First-principles data

When Ga-doped, O-deficient tetragonal Hf0.25Zr0.75O2 (P42/nmc) with Ga on 12.5% of cation sites and compensating vacancies on 3.12% of O sites (no applied stress, one SQS realization with cell contents Zr21Hf7Ga4O62) is calculated with r²SCAN+rVV10 (remark: the tetragonal cell is distorted, and is tetragonal only on average), the Bader charge of Ga (average) is 1.98 e, the Bader charge of Zr (average) is 2.69 e, the Bader charge of Hf (average) is 2.73 e and the Bader charge of O (average) is -1.35 e.